First-principles data

Formula & System & Functional & Remark & Al 2p3/2 binding energy shift relative to the substrate peak [eV] & Al 2p3/2 core-level shift excluding final-state screening, relative to the same line of the substrate [eV] & Final-state term of ΔE$_B$(Al 2p3/2) relative to the substrate peak [eV] \\
\hline
bare, unpassivated amorphous Al$_2$O$_3$ & surface Al atom (bonded to 5 O; 2.4 Å below the adsorbate-free surface's top heavy atom) beside intact adsorbed ZnEt2, adsorbed at an areal density of 0.90/nm² & r2SCAN ΔSCF on r2SCAN+rVV10 geometries & its lab check passed, but had no case like this; one small patch, and a learned potential made the glass; at best metastable, as a reacted form is lower; a bond of the surface opens & 0.50 & 0.47 & 0.03 \\